Within DFT (LDA), a N-for-O substitution (N<sub>O</sub>) in FHMgO (Pnma) (1 of 8 replaced) is found to have a total spin magnetic moment of the cell of 1 μB and a max. atomic spin moment m<sub>s</sub> of 0.730 μB.